Compound, Space group, Case, Method, Remark, Result, experiment
CoPtSe₄, No. 10, -, rVV10, -, average DOS within approximately ±0.2 eV of the Fermi level 0.379 states/eV per atom; modulus of rigidity (Hill average) 30.78 GPa; isotropic Young's modulus in the Voigt–Reuss–Hill (VRH) scheme 79.26 GPa; Hill-averaged Poisson ratio 0.287, -
HgZn₂Se₃, No. 9, -, Stillinger-Weber (force field), -, mean atomic volume 24.4 Å³/atom, -
Ga₂BN₃, No. 38, -, RPA@r2SCAN, -, formation enthalpy -0.51 eV atom⁻¹, -
MgIn₄Ga₄, No. 139, -, HISS, -, average DOS within approximately ±0.4 eV of the Fermi level 0.346 states/eV per atom, -
Pt₂Ni, No. 141, "(001) facet, d_slab = 22.8 Å", GGA-PBEsol, -, E_vac − EF 5.50 eV, -
FeZn2, I4/mmm, "(110) surface, 7.3 Å film", r²SCAN, doubtful, spin polarization around the Fermi energy -49.38 %, -
LiYF₄ (YLF), No. 88, "(101) facet, d_slab = 9.3 Å", HSE, doubtful: the cell's symmetry or starting geometry may have kept it from a lower structure, theoretical lowest direct bandgap 8.479 eV, "bulk LiYF4 (scheelite, I41/a): band gap = 10.3 eV (single crystal)"
La₂Zn₄InGa₃, No. 115, "neutral Zn monovacancy (site 1 of 3), 30-atom simulation cell", r²SCAN, -, average DOS within approximately ±0.4 eV of the Fermi level 0.333 states/eV per atom, -
ZrGe₅N₈, No. 82, -, r²SCAN, -, a-axis lattice constant 6.977 Å; c lattice constant 6.915 Å, -
NiAs-type AlP, P63/mmc, "Pd substituting for Al, 1 in 24", BLYP, -, average DOS within approximately ±0.4 eV of the Fermi level 0.176 states/eV per atom, -
double perovskite strontium aluminum niobate, -, "Sr-site In, site fraction 1/8", PET-OMat-S+D3(BJ) (machine-learned potential), -, substitution energy 5.75 eV, -
Ir3Zn7, P-1, -, r²SCAN, -, average DOS within approximately ±0.4 eV of the Fermi level 0.285 states/eV per atom, -
Fe4Co4Si3Ge, Pm, -, r²SCAN, -, mean Si–neighbor distance (10 nearest neighbors) 2.466 Å; mean Ge–neighbor distance (10 nearest neighbors) 2.492 Å, -
SrMgGe3, Cmcm, "(001) surface, 4.0 Å film", DFT-LDA, doubtful: it includes the strain energy of another functional's geometry, surface energy 0.84 J/m^2, -
ScZrSe, P4/nmm, "(110) surface, 10.7 Å film", r²SCAN, -, surface energy 1.01 J/m^2, -
RbCrC₂O₆, No. 148, "C-site Ge, site fraction 1/8", DD-r2SCANH, -, theoretical largest energy gap near the Fermi level 6.033 eV; theoretical energy gap between occupied and unoccupied states 6.033 eV; net spin magnetization integrated over the cell 12 Bohr magnetons; largest on-site spin moment 2.665 Bohr magnetons, -
Ti₃Pd₅, No. 123, -, AM05, -, average DOS within approximately ±0.4 eV of the Fermi level 0.788 states/eV per atom, -
Ag₂Al₅, No. 139, -, MS-B86bl, -, average DOS within approximately ±0.4 eV of the Fermi level 0.353 states/eV per atom, -
Ge₂Sb₄STe₇, No. 6, "neutral Ge self-interstitial, 28-atom simulation cell", HSE, -, theoretical largest energy gap near the Fermi level 0.319 eV; theoretical energy gap between occupied and unoccupied states 0.000 eV, -
SrMg₂Ag₂Sn₂, No. 166, -, MACE-MPA-0 (machine-learned potential), without LO-TO splitting, highest phonon wavenumber at q = 0 (without LO–TO splitting) 214 cm^-1, -
GdPdIn, P31m, "neutral Pd vacancy (9-fold site), 27-atom cell", GGA-PBEsol, -, average DOS within approximately ±0.4 eV of the Fermi level 0.884 states/eV per atom; spin polarization around the Fermi energy -24.97 %; net spin magnetization integrated over the cell 64.84 Bohr magnetons; largest on-site spin moment 7.029 Bohr magnetons, -
Zn2CdO3, Cmc21, "(100) surface, 10.1 Å film", PBEsol+D3, -, surface energy 1.52 J/m^2, -
Ti2Ge, I4/mcm, -, GGA-PBEsol, -, average DOS within approximately ±0.4 eV of the Fermi level 0.687 states/eV per atom, -
MAX-phase Ti₂AlN, -, "(101̄0) facet, d_slab = 5.1 Å", GGA-PBEsol, -, average DOS within approximately ±0.2 eV of the Fermi level 0.832 states/eV per atom, -
CoNiCu3, R3m, "(11-20) surface, 3.7 Å film", r²SCAN, -, net magnetization 0.54 μB per atom, -
ScInSi2O7, Imma, -, GGA-PBEsol, -, mean atomic volume 9.4 Å³/atom, -
Fe10Si, C2/m, "(100) surface, 5.0 Å film", GGA-PBEsol, -, surface energy 3.24 J/m^2, -
CdSn₂Te₃, No. 139, "neutral Sn monovacancy, 30-atom simulation cell", GGA-PBEsol, -, average DOS within approximately ±0.4 eV of the Fermi level 0.297 states/eV per atom, -
Nb₂Mo, No. 139, "(001) facet, d_slab = 9.7 Å", r²SCAN, -, ⟨dNN⟩ 2.732 Å; vertical distance between the film's topmost and bottommost nuclei 7.937 Å; shortest nearest-neighbor distance 2.713 Å, -
TiCuSb, I4/mmm, "(001) surface, 13.4 Å film", vdW-DF2, -, surface energy 0.48 J/m^2, -
YAg₉Bi₂, No. 12, -, HSE, -, average DOS within approximately ±0.4 eV of the Fermi level 0.375 states/eV per atom, -
CoPdNi5, R3m, "(11-20) surface, 3.8 Å film", GGA-PBEsol, -, net magnetization 0.86 μB per atom, -